We ran DFT-PBE on monoclinic Rb$_3$KF$_2$Cl$_2$ (space group Pm) (remark: doubtful: the cell and its end members may not have kept one structure) and found that its alloy formation enthalpy from the Pma2 parent compounds Rb$_2$FCl and K$_2$FCl is 9.012 meV/atom.